First-principles data

Q: What does r2SCAN give for rhombohedral IrPt$_{2}$AgO$_{6}$ (space group #146)?
A: The ΔH$_{f}$ is -0.40 eV/atom.

Q: What does r²SCAN+rVV10 give for trigonal KNaTeBr$_{6}$ (space group #149)?
A: The ΔH$_{f}$ is -1.25 eV/atom.

Q: What does MACE-MPA-0 (machine-learned potential) give for monoclinic La$_{2}$Pt$_{2}$NiPd$_{7}$ (space group #12)?
A: The ΔH$_{f}$ is -0.61 eV/atom.

Q: What does r2SCAN give for monoclinic InPd$_{2}$SnBi (space group #12)?
A: The ΔH$_{f}$ is -0.35 eV/atom.

Task: estimate the PBEsol result for K2TlBr3 (space group Immm).
Answer: ΔH$_{f}$ -1.54 eV/atom

Task: estimate the r2SCAN result for cubic KAg$_{3}$ZrSe$_{4}$ (space group #215).
Answer: ΔH$_{f}$ -0.86 eV/atom

Task: estimate the rSCAN result for Si5Ge2CSn2 (space group Cm) (remark: doubtful: it includes the strain energy of another functional's geometry).
Answer: ΔH$_{f}$ 0.19 eV/atom

Task: estimate the BLYP result for cubic ScPdCuSn (space group #216) (remark: doubtful: it includes the strain energy of another functional's geometry).
Answer: ΔH$_{f}$ -0.48 eV/atom

Q: What does LDA give for La3CuO6 (space group P2/m) (remark: doubtful: it includes the strain energy of another functional's geometry)?
A: The ΔH$_{f}$ is -2.95 eV/atom.

Task: estimate the PBEsol result for tetragonal ZrTi$_{2}$In$_{5}$ (space group #139).
Answer: ΔH$_{f}$ -0.27 eV/atom

Task: estimate the LDA result for triclinic ZrTiTe$_{6}$ (space group #2) (remark: doubtful: it includes the strain energy of another functional's geometry).
Answer: ΔH$_{f}$ -0.62 eV/atom

Q: What does PBEsol give for triclinic GaB$_{4}$As$_{3}$PSb (space group #1)?
A: The ΔH$_{f}$ is 0.01 eV/atom.